Computed values

RPBE run on N at the [1-10]-tilt Σ3 (112) coherent twin boundary in body-centered cubic W, solute coverage of 1.36 nm⁻² (remark: the same calculation in r2SCAN missed its lab check) finished: lowest segregation energy E_seg,min with respect to the most stable solute site in bulk W (negative if bound) = -1.68 eV